Calculated properties

Q: What does r²SCAN give for an O atom (bonded to 1 In, 1 Ga and 1 Zn; 3.53 Å from the defect) at interstitial H (charge -1; as H on metal; nearest metals Ga at 1.5 Å, Ga at 2.8 Å, Zn at 3.0 Å, Ga at 3.1 Å and Zn at 3.7 Å) in amorphous InGaZnO₄ with a low mass density of 5.24 g cm⁻³ (remark: not checked against measurements; a learned potential made the glass; usually not the lowest form at this charge; without the cell's charged background, about 0.2 eV higher per unit of positive charge; with the core hole its sign may differ)?
A: The initial-state O 1s core-level binding energy shift relative to the O average in the defect-free film is -0.76 eV and the initial-state ΔBE(O 1s) vs. the same atom without the defect is -0.02 eV.

Q: What does LDA give for a 4-layer stack of InSe in AbbA CaaC AbbA BccB stacking (atomic planes listed from the bottom, A/B/C for anions and a/b/c for cations) (remark: not checked against measurements)?
A: The lattice constant (fixed at the monolayer value) is 3.951 angstrom, the dipole potential step (upper vacuum relative to lower vacuum) is -10.6 mV and the out-of-plane 2D polarization (positive upward) is -0.094 pC/m.

Task: estimate the PBEsol on rescaled r2SCAN geometries result for a suspended (110)-oriented film, 0.99 nm in thickness, of intermetallic CuAl₂ [I4/mcm, No. 140] (9 atomic layers, Al termination on both faces, as-cut d12 = 1.35 Å to the subsurface Al layer, ordered H overlayer on the top face, coverage 4.9 atoms nm⁻², T = 300 K, I ∥ [001]) (remark: not checked against measurements).
Answer: ballistic Landauer conductance per width 8.86 G₀/nm, G_ballistic/A 0.692 ×10¹⁵ S/m², conductance per unit cross section relative to bulk in the ballistic limit 0.605, fraction of bulk conductivity at the same constant scattering time 0.393 and ballistic conductance normalised by that of the bare film for the same transport direction 0.747

Task: estimate the RPBE result for Mo self-diffusion along the Σ5 (310)[001] symmetric tilt grain boundary in bcc Mo (remark: the same calculation in r2SCAN missed its lab check).
Answer: Q along [001] (formation + migration) 2.05 eV, Q along [13̄0] (formation + migration) 2.90 eV and activation energy in the easiest direction minus the bulk value -1.90 eV

Q: What does RPBE on r2SCAN+rVV10 geometries give for a shorted Al₀.₆₇Sc₀.₃₃N thin-film capacitor (wurtzite structure, (0001) orientation) with TiB₂(0001) electrodes terminated by titanium (t = 8 cation layers, ordered zigzag chains of minority cations, TiB₂ (AlB₂ type) strained to film, monodomain, abrupt interfaces) (remark: the same calculation in HSE06 missed its lab check; the electrode is strained by up to 6.8%; sensitive to spin)?
A: The conduction-band offset from the electrode Fermi level (P away from the interface) is 0.49 eV, the electron Schottky barrier height with polarization pointing toward the interface is 1.56 eV, the hole barrier height for polarization directed away from the interface is 2.59 eV and the EF − EV at the interface that the polarisation points towards is 1.53 eV.

Q: What does HSE06 give for Sn-site Zn in free-standing 1T-SnSe₂ single layer (remark: such sites, shapes and spins missed their lab check)?
A: The total spin magnetisation (q = +2) is 0.0 μB, the nearest-neighbor distance of the Zn atom (to Se) in the +2 charge state is 2.42 angstrom, the Zn Bader charge, charge state +2 is 0.81 e, the total spin magnetisation (q = 0) is 0.0 μB, the nearest-neighbor distance of the Zn atom (to Se) in the 0 charge state is 2.45 angstrom and the Zn Bader charge, charge state 0 is 0.84 e.

Q: What does LAK on r2SCAN geometries give for an In atom (bonded to 5 O; 3.74 Å from the defect) at an O vacancy (charge +2; the missing O was bonded to 1 In, 1 Ga and 1 Zn; nearest metals Zn at 2.3 Å, Ga at 2.7 Å, In at 3.0 Å, In at 3.1 Å and Ga at 3.4 Å) in a-InGaZnO (In:Ga:Zn = 2:1:2) (remark: such values missed their lab check, which had only other elements; a learned potential made the glass)?
A: The ¹¹⁵In nuclear quadrupole coupling constant (C_Q) is 266 MHz.

Task: estimate the r2SCAN+rVV10 result for an isolated slab of 6 cation layers cleaved from bulk α-Ga₂O₃ (corundum, R3̄c) along the (0001) plane (bare slab, Miller indices for a 5.0 × 5.0 × 13.4 Å cell) (remark: not checked against measurements; the k-mesh can miss a band edge).
Answer: ionisation potential averaged over the two faces 7.10 eV, E_vac − E_CBM averaged over both faces 3.59 eV and calculated electronic band gap (counting any surface states) 3.51 eV

Q: What does rev-vdW-DF2 give for Ta(CH₃)(NH₂)Cl₂(ads) → Ta(CH₃)(NH)Cl₂(ads) + H(ads) on ε-TaN(101̄1) (N termination)?
A: The TS N···H distance (bond cleavage) is 1.39 angstrom, the ν_imag of the transition state (magnitude, slab frozen) is 1498 cm⁻¹, the transition-state net Bader charge of the adsorbate is -0.36 e and the change in forward activation energy on including zero-point energy is -0.14 eV.

Task: estimate the ωB97X-D3(BJ) result for gaseous Ge(OH)(OiPr)⁻ (doublet, anion of: hydroxo(isopropoxo)germanium).
Answer: ZPVE 3.001 eV

Q: What does rev-vdW-DF2 give for substitutional H at the Ir site 2.3 Å below the Al/Ir-terminated IrAl(110) surface (H sits at the side of the vacancy, whose formation is included)?
A: The vertical offset of H above the highest atoms of the clean substrate is -2.17 angstrom, the H displacement from the ideal lattice site is 1.38 angstrom, the nearest H–Ir separation is 1.66 angstrom, the net charge on hydrogen (Bader partitioning) is -0.37 e and the maximum atomic displacement d_max in the host is 0.13 angstrom.

Task: estimate the PBEsol result for a single Cu adatom on monolayer MoS2 under 1.5% of biaxial tension (remark: the same calculation in r2SCAN+rVV10 missed its lab check on barriers).
Answer: surface migration energy by the hopping mechanism, easiest direction 0.346 eV